Computed values

r2SCAN+SOC predicts that the (110) Sc2HfGa surface [#123] (9.0 Å thick) has a WF of 3.70 eV.

r2SCAN+rVV10 predicts that the (001) Ta2WC3 surface [#139] (13.2 Å thick) has a WF of 3.89 eV.

r2SCAN+D3(BJ) gives the (110) Ta2Ru surface [#123] (6.7 Å thick) a WF of 4.57 eV.

PBEsol gives the (111) Co3Pd surface [#221] (4.1 Å thick) a WF of 5.10 eV.